Simulation summary

Compound & Symmetry & Functional & Result \\
\hline
Nb-Ga-Pd compound Nb2Ga5Pd & C222, no. 21 & r²SCAN & calculated band gap 0.00 eV \\
Ru6GeSi2 & P-6, no. 174 & PBEsol & N(E) within ~0.2 eV of E_F 0.741 states/eV per atom; Voigt–Reuss–Hill shear modulus 102.7 GPa; Young's modulus (Voigt–Reuss–Hill average) 272.1 GPa; second-order elastic constant C11 380.2 GPa; second-order elastic constant C12 232.2 GPa; second-order elastic constant C13 179.4 GPa \\